Se–Bi pair (neutral atoms, isolated), lowest-lying state found, unrestricted orbitals by scalar-relativistic ωB97M-V (remark: unlike r2SCAN's) -> net number of unpaired spins at a separation of 0.7 Å 1